| formula | system | functional | remark | solute segregation energy to the energetically preferred site from a substitutional site in bulk RuAl (negative if bound) [eV] |
|---|---|---|---|---|
| titanium atom replacing ruthenium at the Σ3 [1-10](112) symmetric tilt grain boundary in RuAl of CsCl type | solute coverage of one atom per 0.87 nm² | DFT-PBEsol | not checked against measurements | -0.84 |